Calculated properties

intermetallic TiAgSn (P6₃/mmc, No. 194) / PBEsol / lowest optical phonon at the zone centre (negative if imaginary): 33.89 cm⁻¹ / resistivity from phonons at 300 K (in the basal plane): 132.7 μΩ cm / resistivity from phonons at 300 K (along c): 34.32 μΩ cm / electron-phonon coupling constant λ: 0.336 / electrons' mean free path at 300 K: 4.014 nm
intermetallic Hf₃Ti₂In (Cmmm, No. 65), 6 GPa / HSE06 / lowest optical phonon at the zone centre (negative if imaginary): 99.79 cm⁻¹
intermetallic SrCaZnGa (Amm2, No. 38) / PET-OMat-S (machine-learned potential) (remark: doubtful: it relaxed to a cell whose proportions differ from the given one's by over 8%) / lowest optical phonon at the zone centre (negative if imaginary): 88.39 cm⁻¹
Cd₄Mg₂TeSSe₄ (C2/m, No. 12) / PET-MAD-S 1.6 (machine-learned potential) / lowest optical phonon at the zone centre (negative if imaginary): 46.78 cm⁻¹
sodium thallium copper telluride (NaTlCu₂Te₂) (P-3m1, No. 164) / PET-OMAD-S (machine-learned potential) / lowest optical phonon at the zone centre (negative if imaginary): 39.91 cm⁻¹
CaScCu2Pb2 (P-3m1) / SevenNet-0 (machine-learned potential) / lowest optical phonon at the zone centre (negative if imaginary): 49.61 cm⁻¹
LiZn2GaS4 (I-42m), at 15 GPa / PBEsol / lowest optical phonon at the zone centre (negative if imaginary): 64.52 cm⁻¹ / mean electronic relative permittivity: 5.799 / long-wavelength refractive index (mean over directions): 2.408 / birefringence (extraordinary less ordinary index): 0.015
IBrCl₂ (P-1, No. 2) / LDA / lowest optical phonon at the zone centre (negative if imaginary): 41.30 cm⁻¹
In₄PAsSb₂ (P-4m2, No. 115) / PBEsol / lowest optical phonon at the zone centre (negative if imaginary): 36.21 cm⁻¹
intermetallic Sc₃PdGa₅ (P-62m, No. 189) / PET-OMat-S (machine-learned potential) / lowest optical phonon at the zone centre (negative if imaginary): 91.18 cm⁻¹
RbCsSF₆ (P3m1, No. 156) / PBEsol / lowest optical phonon at the zone centre (negative if imaginary): 36.68 cm⁻¹
intermetallic TiNbRu₂ (P4/mmm, No. 123) / r²SCAN / lowest optical phonon at the zone centre (negative if imaginary): 113.6 cm⁻¹